When BaTiNiAs2(100) (No. 119) (10.0 Å slab) is calculated with DFT-HSE06, the computed band gap is 0.0 eV.

We ran DFT-HSE06 on WMo9(110) (No. 123) (8.9 Å slab) and found that its computed band gap is 0.0 eV.

When Sr2Ca2Mg (I4/mmm) is calculated with DFT-PBEsol, the computed band gap is 0.0 eV.

When columbium (No. 227) is calculated with DFT-PBEsol, the computed band gap is 0.0 eV. Experimentally, Nb (phase not stated) has a band gap of 0 eV (a metal, no gap).

When CsZnAs(010) (No. 12) (10.4 Å slab) is calculated with HSE12s, the computed band gap is 1.5 eV.

We ran HSEsol on CoCu2(11-20) (No. 187) (4.9 Å slab) and found that its computed band gap is 0.0 eV.

When Ag5Cu4(010) (No. 69) (4.0 Å slab) is calculated with DFT-HSE06, the computed band gap is 0.0 eV.

We ran DFT-PBEsol on a slab cut parallel to the (111) plane of TiRh3 (thickness ≈ 13 Å, Zn substituted for the outermost Rh) and found that its computed band gap is 0.0 eV.

We ran HSE06+D3 on discandium trisulfide (No. 164) and found that its computed band gap is 2.6 eV. In the lab, Sc2S3 (Fddd) shows a band gap of 2.8 eV.

We ran N12-SX on CsAlH2 (Cmcm) and found that its computed band gap is 1.5 eV.

We ran DFT-PBEsol on HfCu4Zn4(100) (No. 139) (12.6 Å slab) and found that its computed band gap is 0.0 eV.

When the (001) surface of Ce2Ni2Sn (Immm) (7.7 Å film) is calculated with PBEsol+SOC, the computed band gap is 0.0 eV.

When Ta3Mo(100) (No. 51) (6.9 Å slab) is calculated with DFT-PBEsol, the computed band gap is 0.0 eV.

We ran DFT-PBEsol on RbKPt2O4(010) (No. 38) (4.7 Å slab) and found that its computed band gap is 0.0 eV.

When MgCd4S5(11-20) (No. 160) (4.1 Å slab) is calculated with EV93, the computed band gap is 2.6 eV.

We ran HSE06+D3(BJ) on a 2D form of zinc perrhenate (No. 164) (layer number N = 1) and found that its computed band gap is 5.6 eV.